First-principles data

wurtzite AlN, N(i)-Ge(Al) pair, charge +1, spin 1/2, about Cs symmetry, nucleus: Al with 4 N at 1.86 to 1.88 Å, 1.88 Å from the atom with the most spin / DD-PBE0 on HSE06 geometries / quadrupole coupling constant CQ(²⁷Al) 9.22 MHz / atomic spin population (Voronoi partitioning) 0.006 electrons
α-Al2O3 (space group R-3c), Rh on Al's site, charge +2, spin 1, about C1 symmetry, nucleus: Al with 6 O at 1.81 to 2.03 Å, 2.88 Å from the atom with the most spin / r2SCAN on HSE06 geometries / quadrupole coupling constant CQ(²⁷Al) -3.05 MHz / atomic spin population (Voronoi partitioning) 0.004 electrons